| crystal | symmetry | system | functional | calculated band gap [eV] |
|---|---|---|---|---|
| rhombohedral Cd2Zn3S4Se | R3m | at 0.5 GPa | hybrid DFT (HSE06) | 2.37 |
| WReS2Te2 | Pmn21 | - | DFT (LDA) | 0.00 |